crystal, space group, theory, remark, energy of mixing from SnO2 and ZrO2 in the Pa-3 structure [meV/atom]
ZrSn3O8, "R-3, No. 148", r²SCAN+rVV10, doubtful: the cell and its end members may not have kept one structure, 27.56